Simulation summary

Task: estimate the GFN1-xTB (tight binding) result for AlB₃P₄ (Imm2, #44).
Answer: volume per atom 18.8 A^3/atom

Task: estimate the PBEsol result for ordered Hf₀.₂₅Zr₀.₂₅Ti₀.₅N (Pmmm, #47).
Answer: first-shell Zr bond distance (max.) 2.218 angstrom

Q: What does PBEsol give for Cd3SSeTe (Imm2)?
A: The calculated VBM–CBM gap is 0.44 eV.

Task: estimate the HSEsol result for CaMg₇Ge₄ (P4̄3m, #215) (on the lattice of CaMg7Si4).
Answer: calculated minimum vertical band gap 0.789 eV

Task: estimate the PBEsol result for In₂GaPAs₂ (Cm, #8) (+0.5% uniaxial strain along [001]).
Answer: first-shell As bond distance (max.) 2.655 angstrom and mean transverse strain ε_trans -0.134 %

Q: What does PBEsol give for Na₃Hg (Fm3̄m, #225)?
A: The minimum optical phonon frequency ω_min at the Γ point (imaginary modes negative) is 63.40 cm-1.

Q: What does r²SCAN give for ordered Sn₂.₂₅Ge₀.₇₅O₄ (C222, #21) (on the lattice of Sn9Pb3O16)?
A: The effective mass of electrons is 0.36 m_0.

Q: What does MACE-MPA-0 (machine-learned potential) give for Cd₃In₂SiO₈ (Cm, #8) (+2% biaxial strain in the (100) plane)?
A: The volume per atom is 14.0 A^3/atom.